Computed values

Q: What does HSE06 on r2SCAN geometries give for an extra Ru atom in amorphous Ge2As3Se5 (Fermi level at mid-gap) (remark: not checked against measurements; a learned potential made the glass; the guest binds to a flaw of the glass in some cells)?
A: The charge state with the lowest formation energy is 0.00 e.

Q: What does HSE06 hybrid DFT give for an As vacancy near the interface of Al2O3 on As-terminated In0.5Ga0.5As(001) (6.8 Å into the In0.5Ga0.5As from interface 1, the upper As-terminated (001) face of In0.5Ga0.5As against Al2O3, at a site bonded to 2 Ga + 2 In) (remark: one site in one model; one charge is only metastable; the defect moves or rebonds away from this site; not converged with the cell's size; this method missed its lab check; includes rebonding)?
A: The ΔQ (-1/-3) is 23.7 amu^½ Å.

Q: What does ωB97M-V//ωB97X-D3(BJ) give for the complex of Al(CH$_2$)(CH$_3$)$_2$ with NH$_3$ produced in the gas-phase abstraction reaction between Al(CH$_3$)$_3$ and NH$_2$ (doublet) (remark: not checked against measurements)?
A: The enthalpy at 298 K with respect to the infinitely separated reactants is -129.0 kJ mol⁻¹.

Q: What does r2SCAN+rVV10 give for MoO2Cl2 adsorbed on bare Nb(110) (coverage 0.81 per nm², intact) (remark: partly dissociated, with a bond stretched by over 18%)?
A: The shortest Cl-Nb bond length between adsorbate and surface is 2.65 Å, the shortest Mo-Nb bond length between adsorbate and surface is 2.46 Å, the shortest O-Nb bond length between adsorbate and surface is 2.14 Å, the largest change in Mo-O bond length on adsorption is 0.437 Å and the largest change in Mo-Cl bond length on adsorption is 0.325 Å.

Q: What does r2SCAN ΔSCF give for a germanium–beryllium defect pair (Ge$_{\mathrm{Al}}$–Be$_{\mathrm{Al}}$) in AlN (charge 0, atom: Ge with 4 N at 1.86 to 1.89 Å, part of the defect) (remark: such values missed their lab check)?
A: The Ge 2p binding energy minus that of germanium substituting for aluminum in charge state +1 is -0.63 eV, the initial-state contribution to the Ge 2p core-level shift relative to substitutional Ge on the Al site in charge state +1 is -0.62 eV and the final-state contribution to the Ge 2p core-level shift relative to Ge on the Al site in charge state +1 is -0.01 eV.

Task: estimate the HSE06 on r2SCAN geometries result for a Ga atom (bonded to 4 O; 3.38 Å from the defect) at interstitial H (charge -1; as H on metal; nearest metals Zn at 1.7 Å, Zn at 1.7 Å, Ga at 3.1 Å, Ga at 3.2 Å and Ga at 3.4 Å) in gallium zinc oxide (amorphous, 1 Ga per 1 Zn) (remark: such values missed their lab check; a learned potential made the glass; usually not the lowest form at this charge).
Answer: ⁷¹Ga NMR quadrupolar coupling parameter C_Q 15.1 MHz

Task: estimate the LAK on r2SCAN geometries result for MgZnO$_2$:Hf (space group Pmc2₁) with Hf substituting 6.25% of Mg, [Hf_Mg] = 1.3×10²¹ cm⁻³ (ordered alloy, periodic array of neutral dopants, at the undoped r2SCAN lattice, no spin-orbit coupling) (remark: the same calculation in HSE06 missed its lab check).
Answer: ε$_F$ − ε$_v$ 4.303 eV, increase in the optical gap ΔE$_g$,opt 1.476 eV, electron Drude effective mass 0.603 m₀ and plasma energy E$_p$ without background dielectric screening 2.46 eV

Q: What does r2SCAN meta-GGA give for the recoil ejection of Mo from the surface of pristine Mo(110) after an uptake of 14.3 H atoms nm⁻² (kick along the outward normal to the Mo atom, which has 10 Mo-Mo and 3 Mo-H bonds to the surface and lies 1.08 Å below the highest atom, 0.84 nm² cell at 0 K)?
A: The mean length of the Mo-Mo bonds anchoring it to the surface, before the kick is 2.87 Å, the mean length of its Mo–H bonds with the surface prior to the kick is 1.98 Å, the initial Bader charge of the Mo recoil atom is 0.36 e, the mean Bader charge on the bonded H neighbors before the kick is -0.41 e and the mean Bader charge on the bonded Mo neighbors before the kick is 0.24 e.